{"compound": "CuNiO2", "space_group": "Pmmm, #47", "system": "(1+1) SL", "method": "DFT-r2SCAN", "mean distance from Ni to its 4 nearest neighbours [Å]": 1.852}
{"compound": "Cs2Tl2NiPdSe4", "space_group": "Pmm2", "system": "1 + 1 superlattice", "method": "DFT-HSE06", "mean distance from Ni to its 4 nearest neighbours [Å]": 2.400}